Computed values

| Compound | Symmetry | Case | Functional | Result |
|---|---|---|---|---|
| Zr6FeGaSn | #174 | (0001) in-plane biaxial strain of -2% | GGA-PBEsol | DOS within ~0.2 eV of EF 1.190 states/eV per atom; E_strain 7.517 meV atom⁻¹; half-trace of the in-plane stress tensor (compression negative) -2.610 GPa |
| MgLa3Ru | #221 | - | GGA-PBEsol | DOS within ~0.2 eV of EF 0.943 states/eV per atom |
| BaCoGa6 | P4/mmm | at 15 GPa | MS-PBEl | DOS within ~0.2 eV of EF 0.393 states/eV per atom |
| FeAgO4 | #82 | (100) in-plane biaxial strain of +1.6% | PBEsol+SOC | DOS within ~0.2 eV of EF 0.570 states/eV per atom; largest atomic spin magnetic moment 0.703 μ_B; magnitude of the largest atomic orbital magnetic moment 0.015 μ_B |
| nickel trialuminide | #47 | (010) in-plane biaxial strain of -1.6% | v2-sregTM | DOS within ~0.2 eV of EF 0.413 states/eV per atom; mean carrier speed at the Fermi energy 7.103 10⁵ m/s |
| IrNi5 | #189 | (0001) in-plane biaxial strain of +0.75% | LDA | DOS within ~0.2 eV of EF 1.713 states/eV per atom; spin polarization around the Fermi energy -43.66 %; largest atomic spin magnetic moment 0.666 μ_B; magnetocrystalline anisotropy per atom (positive favours an easy axis over an easy plane) 0.520 meV atom⁻¹; magnetocrystalline anisotropy energy density (positive for an easy axis) 7.658 MJ/m³; orbital magnetic moment μL of the most magnetic species 0.002 μ_B |
| Sc4BSb2 | #139 | (100) in-plane biaxial strain of -3% | N12 | DOS within ~0.2 eV of EF 0.651 states/eV per atom; E_strain 27.46 meV atom⁻¹; half-trace of the in-plane stress tensor (compression negative) -7.414 GPa |
| Co2NiPd | #129 | - | MS1 | DOS within ~0.2 eV of EF 0.637 states/eV per atom; spin polarization around the Fermi energy -47.34 %; largest atomic spin magnetic moment 1.997 μ_B |